Compound  Functional  Remark  log10 of the forward rate constant in s⁻¹ at 200 °C, per site at unit coverages  log10 of the forward rate constant in s⁻¹ at 300 °C, per site at unit coverages  log10 of the forward rate constant in s⁻¹ at 400 °C, per site at unit coverages  log10 of the reverse reaction rate per site in s⁻¹ at unit coverages and 300 °C
surface reaction CH₃C(CH)CH₂* + O* ⟶ CH₃C(CH)CH* + OH* on the Mo(321) slab  harmonic transition-state theory on rev-vdW-DF2  this method missed its lab check on barriers  3.7  5.3  6.4  5.5